DFT results

With DFT (r2SCAN), we obtain for trigonal SrGe₂ a formation enthalpy of -0.57 eV/atom.
Calculations on face-centered cubic Pb with r2SCAN+rVV10 yield a formation enthalpy of 0.00 eV/atom.
Calculations on Zr₃Co₂In₃ (P-62m) with DFT (r2SCAN) yield a formation enthalpy of -0.40 eV/atom.
Calculations on SrNi2Ge (P63/mmc) with DFT (r2SCAN) yield a formation enthalpy of -0.41 eV/atom.
Calculations on Ho₂CCl₂ (P-3m1) with rev-vdW-DF2 yield a formation enthalpy of -1.71 eV/atom.
With hybrid DFT (HSE06), we obtain for AlSe (R3m) a formation enthalpy of -0.85 eV/atom.
With DFT (r2SCAN), we obtain for La₃RhSe₂ (I4/mmm) a formation enthalpy of -1.74 eV/atom.
Calculations on Ba3ZrRu2O9 (P63/mmc) with DFT (r2SCAN) yield a formation enthalpy of -2.57 eV/atom.
With DFT (r2SCAN), we obtain for Ce₄MgN₅ (I4/mmm) a formation enthalpy of -1.52 eV/atom.
With hybrid DFT (HSE06), we obtain for Mg₅Se₄S (Immm) a formation enthalpy of -1.43 eV/atom.
Calculations on Ba(SH)Br (P63mc) with r2SCAN+rVV10 yield a formation enthalpy of -1.62 eV/atom.
Calculations on HgGa4Sb4Te (Cm) with r2SCAN+rVV10 yield a formation enthalpy of -0.19 eV/atom.
Calculations on Be₂TeSe (I-42d) with hybrid DFT (HSE06) yield a formation enthalpy of -0.69 eV/atom.
With r2SCAN+rVV10, we obtain for Y4ZnTe3 (Cmcm) a formation enthalpy of -1.27 eV/atom.
Calculations on YAlSe₃ (Pnma) with DFT (r2SCAN) yield a formation enthalpy of -1.49 eV/atom.
Calculations on Ca₂Au₆Ge₃ (P-62m) with DFT (r2SCAN) yield a formation enthalpy of -0.45 eV/atom.
With DFT (r2SCAN), we obtain for Zr₄BN (Cmmm) a formation enthalpy of -0.86 eV/atom.
With DFT (r2SCAN), we obtain for Hf6CoBi2 (P-62m) a formation enthalpy of -0.27 eV/atom.
Calculations on TaNb₄Sb₄ (I4/m) with r2SCAN+rVV10 yield a formation enthalpy of -0.37 eV/atom.
Calculations on half-Heusler TaCoSn with DFT (r2SCAN) yield a formation enthalpy of -0.25 eV/atom.
With DFT (r2SCAN), we obtain for Ba₁₂Ir₂Au₅ (Pm) a formation enthalpy of -0.45 eV/atom.
With DFT (r2SCAN), we obtain for Sr6ScGa(BO3)6 (R-3) a formation enthalpy of -3.04 eV/atom.
With DFT (r2SCAN), we obtain for HoHfB₄ (P6/mmm) a formation enthalpy of -0.90 eV/atom.
With DFT (r2SCAN), we obtain for L21 Pd₂ZrIn a formation enthalpy of -0.75 eV/atom.
With DFT (r2SCAN), we obtain for Sn₂Te₅ (R-3m) a formation enthalpy of -0.10 eV/atom.
With DFT (r2SCAN), we obtain for Nb6AlC4 (Cmcm) a formation enthalpy of -0.61 eV/atom.
With DFT (r2SCAN), we obtain for berlinite-type GaPO₄ a formation enthalpy of -2.31 eV/atom. Experiment gives it a formation enthalpy of -1413 kJ/mol (trigonal).
Calculations on Y6WO12 (R-3) with hybrid DFT (HSE06) yield a formation enthalpy of -3.46 eV/atom. In the lab, it shows a formation enthalpy of -6694 kJ/mol, or -3.6515 eV/atom.
With DFT (r2SCAN), we obtain for Ba₃SrTa₂O₉ (P6₃/m) a formation enthalpy of -3.27 eV/atom.
Calculations on double perovskite Sr₂InNbO₆ (P2₁/c) with DFT (r2SCAN) yield a formation enthalpy of -2.90 eV/atom.
Calculations on GaAl₇O₁₂ (R-3) with DFT (r2SCAN) yield a formation enthalpy of -3.15 eV/atom.
Calculations on SrBiSb (P2₁/m) with r2SCAN+rVV10 yield a formation enthalpy of -0.78 eV/atom.